First-principles data

At the SevenNet-0 (machine-learned potential) level, Ba2MgSbO6 (Fm-3m) shows a lowest optical phonon at the zone centre (negative if imaginary) of 98.80 cm⁻¹.

At the PET-MAD-S 1.6 (machine-learned potential) level, RaSrMgMoO6 (F-43m) shows a longitudinal speed of sound in a polycrystal of 5.828 km/s, a transverse speed of sound in a polycrystal of 3.420 km/s and an elastic Debye temperature of 480.5 K.

At the r2SCAN+D3(BJ) level, 1T-NbSe2 (+1.8% shear strain between [11-20] and [0001]) shows a lowest optical phonon at the zone centre (negative if imaginary) of 152.7 cm⁻¹.

At the r²SCAN level, Hg5S2SeTe2 (I-4m2) (remark: without LO-TO splitting) shows a highest zone-center phonon of 228 cm-1.

According to HSE, orthorhombic CdMg2Se3 (Immm) has a volume of 21 Å³/atom.

According to GGA-PBEsol, zinc-blende HgSe has a highest zone-centre vibration of the computed cell of 165.8 cm⁻¹.

At the DFT-LDA level, Ga5PAs4 (I-4) shows a theoretical smallest direct gap of 0.777 eV. In the lab, GaP0.2As0.8 (alloy, F-43m) shows a band gap of 1.65 eV (300 K, direct, electroreflectance).

According to GGA-PBEsol, orthorhombic Cd5BeS4Se2 (Pmm2) has a hole mass (harmonic mean over directions) of 0.287 m_e, a shear modulus (Hill average) of 19.89 GPa, a Young's modulus (Hill average) of 53.80 GPa, a Poisson's ratio (Hill average) of 0.352 and a longitudinal speed of sound in a polycrystal of 4.177 km/s.

According to HISS+SOC, tetragonal Pt2MgGa (P4/mmm) has a density of states within about 0.2 eV of the Fermi level of 0.187 states/eV per atom and a mean Fermi velocity of 9.963 10⁵ m/s.

At the r²SCAN level, half-Heusler ZrCoAs (+2.4% biaxial strain in the (001) plane, other dimensions held) shows a mean distance to the nearest neighbour of 2.553 Å, a shortest distance from Zr to its first shell of neighbours of 2.553 Å and a longest distance from Zr to its first shell of neighbours of 2.553 Å.

At the rSCAN level, tetragonal Li3Zn (I4/mmm) (on the lattice of Pd3Zn) shows a density of states within about 0.2 eV of the Fermi level of 0.343 states/eV per atom and a mean Fermi velocity of 9.124 10⁵ m/s.

According to DD-r2SCANH, hexagonal TiSiC2 (P63mc) (-1.5% biaxial strain in the (10-10) plane) has a theoretical band gap of 1.6 eV.